DFT results

Formula; Space group; Case; Theory; Remark; Result
PdNiZn5; #123; neutral Zn self-interstitial, 28-atom cell; r²SCAN+rVV10; -; mean density of states in a window of roughly ±0.4 eV centred on E_F 0.318 states/eV per atom
Pd4Ga3Ge; #146; neutral interstitial B atom, 32-atom cell, from the pure elements; r²SCAN; -; E_form 2.90 eV
Ir2Co8NiPt; #5; -; BEEF-vdW; -; "mean density of states in a window of roughly ±0.4 eV centred on E_F 1.238 states/eV per atom; spin polarisation near the Fermi level -39.24 %; maximum site-projected spin moment 1.762 Bohr magnetons"
NpSe3; #11; nanosheet, 1 layer; rVV10; -; "avg. NN distance r_NN 2.658 Å; thickness between the outermost atoms 6.353 Å; a 4.111 Å; b 5.720 Å"
Ti6MoCo5; #65; (010) slab, 6.3 Å film; HSE06; doubtful: it includes the strain energy of another functional's geometry; surface energy per unit area 2.13 J/m²
Zr5Mo; #123; Ta replacing Zr (next to 4 Mo and 9 Zr), 1 in 20; PBEsol; -; substitutional energy -0.06 eV
tetragonal PbTiO3; P4mm; H substituting for O (1-fold site), 1 in 18; r²SCAN; -; calculated HOMO-LUMO gap 0.000 eV
SrV2O6; #15; (001) slab, 11.2 Å film; vdW-DF2; doubtful: it includes the strain energy of another functional's geometry; surface energy per unit area 0.44 J/m²